[r²SCAN] CaCu5V2O12 in P21/m: formation energy = -1.47 eV/atom
[r²SCAN+rVV10] orthorhombic UNF3 in P212121, No. 19, non-spin-polarized: formation energy = -2.89 eV/atom